r2SCAN meta-GGA gives NbCu₄ in I4/m a net magnetization of 0.00 Bohr magnetons per atom.

r2SCAN meta-GGA predicts that the (110) surface of zinc-blende BeS in F-43m has a VBM depth below vacuum of 6.74 eV.

r²SCAN+rVV10 gives BaSn₂Sb₂ in Pnma a formation enthalpy of -0.51 eV per atom.

r²SCAN+rVV10 gives BiCu₄O₄ in P1 a mean atomic volume of 13.4 A^3/atom.